First-principles data

Compound & Space group & System & Theory & Remark & Result \\
\hline
La4AsTe3 & R-3m & - & DFT-PBEsol & doubtful: the k-mesh, or the interpolation on it, may be too coarse & density of states within about 0.2 eV of the Fermi level 0.520 states/eV per atom \\
NbSn$_2$Se$_6$ & C2/m & 2 GPa & optB88-vdW & - & density of states within about 0.2 eV of the Fermi level 0.259 states/eV per atom \\
Hf$_4$MoN$_4$ & I4/m & keeping the Hf$_4$ZrN$_4$ lattice & DFT-r2SCAN & - & density of states within about 0.2 eV of the Fermi level 0.260 states/eV per atom; shear modulus (Hill average) 126.4 GPa; Young's modulus (Hill average) 312.9 GPa; elastic constant C11 323.6 GPa; elastic constant C12 132.0 GPa; elastic constant C13 95.51 GPa \\
1T-PdSe2 & P-3m1 & +1% uniaxial strain along [1-100] & DFT (LDA) & - & density of states within about 0.2 eV of the Fermi level 0.403 states/eV per atom; mean Fermi velocity 5.771 10⁵ m/s; energy relative to the unstrained cell 0.544 meV/atom; uniaxial stress, positive in tension 1.002 GPa \\
YNiO$_2$ & P4/mmm & keeping the LaNiO$_2$ lattice & mBEEF & - & density of states within about 0.2 eV of the Fermi level 0.121 states/eV per atom; spin polarisation near the Fermi level 49.26 % \\
Mo4Ir2PtAg & Pmm2 & +2.25% biaxial strain in the (001) plane & optB88-vdW & - & density of states within about 0.2 eV of the Fermi level 0.619 states/eV per atom \\
PbSb$_3$ & R$\bar{3}$m & - & MS2 & - & density of states within about 0.2 eV of the Fermi level 0.287 states/eV per atom \\
LaRuSn & P4/nmm & - & optB88-vdW & - & density of states within about 0.2 eV of the Fermi level 0.989 states/eV per atom \\